Cu2BrCl [P-4m2]
functional: PBE+SOC
remark: doubtful: it includes the strain energy of another functional's geometry
E_mix (ref. CuBr and CuCl, both F-43m): 3.228 meV atom⁻¹